First-principles data

[rev-vdW-DF2] CH4N2Te (P4/nmm, No. 129): volume per atom = 13 Å³/atom
[optB88-vdW] HfZr2CoNi2Al3 (Amm2, No. 38), +1% biaxial strain in the (001) plane: average DOS within approximately ±0.2 eV of the Fermi level = 0.713 states/eV per atom
[PET-OMat-S (machine-learned potential)] strontium lead zinc chloride (SrPbZn2Cl8) (I-4, No. 82): ΔEf = -1.7 eV atom⁻¹
[rVV10] Mo2Ta2S3Te5 (P3m1, No. 156), on the lattice of Mo2V2S3Te5: calculated band-gap energy = 0.0 eV